Calculated properties

crystal; case; theory; remark; result
amorphous oxide of In and Ga in the atomic ratio 2:1; "In atom (bonded to 6 O; 2.67 Å from the defect) at interstitial H (charge -1; as a hydroxyl; nearest metals Ga at 2.4 Å, In at 2.4 Å, Ga at 2.4 Å, In at 2.7 Å and Ga at 2.7 Å)"; HSE06 on r2SCAN geometries; "such values missed their lab check, which had only other elements; a learned potential made the glass; the structure isn't a minimum in HSE06; metals trap two of the electrons, and in HSE06 such forms are almost never as stable as charge +1"; C_Q(¹¹⁵In) -266 MHz
a-In–Ga–Zn–O with cation ratio In:Ga:Zn = 1:1:4; "O atom (bonded to 4 Zn; 3.35 Å from the defect) at an O vacancy holding two H (charge 0; as two H on metals; the missing O was bonded to 1 Ga and 2 Zn; nearest metals Zn at 1.8 Å, Zn at 1.9 Å, Ga at 2.4 Å, Zn at 3.3 Å and Ga at 3.3 Å)"; r²SCAN; "not checked against measurements; a learned potential made the glass; with the core hole its sign may differ"; "initial-state O 1s core-level shift (CLS) from the mean O binding energy in the defect-free film -0.14 eV; initial-state contribution to the O 1s binding energy shift, referenced to the same atom with no defect present 0.21 eV"
amorphous InGaZnO4 of low density (4.75 g/cm³); "O atom (bonded to 2 In and 1 Zn; 3.60 Å from the defect) at interstitial H (charge +1; as a hydroxyl; nearest metals In at 2.8 Å, In at 2.8 Å, Ga at 2.8 Å, In at 2.9 Å and Ga at 2.9 Å)"; r²SCAN; "not checked against measurements; a learned potential made the glass; without the cell's charged background, about 0.2 eV higher per unit of positive charge; with the core hole its sign may differ"; "initial-state O 1s core-level shift (CLS) from the mean O binding energy in the defect-free film 0.00 eV; initial-state contribution to the O 1s binding energy shift, referenced to the same atom with no defect present 0.33 eV"
beta-silicon nitride; Si self-interstitial (Si_i), net spin 1 μB at charge -1 and 0 μB at charge -2; HISS; such values missed their lab check; full width at half maximum of the emission band at 0 K for hole capture at charge -2 0.57 eV
clean Cu(111); "H2O adsorbed on a full inhibitor layer of ethanol (bound by EtOH → C2H5O* + ½ H2; 4.7 per nm²), 1.48 nm² cell"; optB88-vdW//r2SCAN+rVV10; "r2SCAN+rVV10 missed its lab check on layers' densities and losses; includes a rearrangement of the surface"; molecular adsorption energy (negative if bound) -0.49 eV
O atom loss from gaseous SOF4 to form SF4; -; r2SCAN-D4//ωB97X-D3(BJ); not checked against measurements; dissociation energy at 0 K 3.80 eV
OH-covered amorphous SiO2 (4.1 nm⁻²); etch step (*O)3Si(OH) + COF2(g) → (*O)3SiF + COF(OH)(g) (COF2 replacing OH), at a site where one Si atom starts bonded to O at 1.59, O at 1.61, O at 1.64, O at 1.65 Å, 1.45 nm² cell; r2SCAN+rVV10; "one patch of a glass that a learned potential made; one site of one small amorphous model; the surface is metastable, as it has a lower form"; "q_TS(Si) of the reacting atom (Bader) 3.36 e; q_TS(O) of the reacting atom (Bader) -1.30 e; q_TS(C) of the reacting atom (Bader) 2.33 e; q_TS(F) of the reacting atom (Bader) -0.71 e"
polar orthorhombic (Pca21) Hf0.5Zr0.5O2 with Sc on 6.25% of the cation sites and compensating vacancies on 1.56% of the O sites; (111) film at -3% biaxial strain, one quasi-random Hf15Zr15Sc2O63 cell, uniform polarization reversal through the tetragonal structure; r2SCAN+rVV10; "this method missed its lab check; probably an upper bound; real films switch at far lower fields"; "intrinsic coercive field for forward switching, from the steepest slope of the energy path 7.3 MV/cm; intrinsic coercive field from max. dE/dP along the path, backward switching 7.9 MV/cm"